Formula  Space group  Method  Raman shift of the strongest line [cm-1]  Percentage of the total Raman spectral area in the strongest line  Scattering efficiency of the strongest Raman-active phonon [×10⁻⁹ per cm per sr]  Raman scattering efficiency integrated over the whole spectrum [×10⁻⁹ per cm per sr]  Average electronic contribution to the dielectric constant
ordered W0.5Mo0.5Se0.5S1.5  P-6m2  r2SCAN+rVV10 and r2SCAN  248  29  1400  4900  11.53
AuGeP  C2  r2SCAN meta-GGA  325  21  13000  60000  19.93
Ag2HgSiSe3S  Cm  r2SCAN+rVV10 and r2SCAN  168  25  3700  15000  8.11
MgCd2O3  Cmc2_1  r2SCAN meta-GGA  72  14  22  160  4.28